DFT results

When Li5Cu2Ge2 [P-3m1] is calculated with r²SCAN+rVV10, the photon-energy span of the optically clear window above the lowest-lying plasmon mode is 0.00 eV, the photon-energy span of the hyperbolic band is 0.00 eV, the metric chroma (C*) is 38, the L* is 79, the CIELAB a* is 5 and the color coordinate b* is 38. We ran HSE06 on CuZnP [F-43m] and found that its mean atomic volume is 15.3 Å³/atom. When Cd₂SnSe₄ [P-42m] is calculated with r²SCAN+rVV10, the effective hole mass mh* along the direction of largest mass is 1.01 m0, the separation ΔE between the top valence band and the next lower band at the hole band edge is 0.00 eV, the smallest vertical gap to the next band up among states near the conduction band edge is 1.61 eV, the smallest energy separation to the next band among states near the valence band maximum is 0.00 eV, the abs(Ec↑ − Ec↓) is 0.00 eV and the abs(Ev↑ − Ev↓) is 0.00 eV. When YAgO₂ [R-3m] is calculated with HSE06, the εs is 9.6.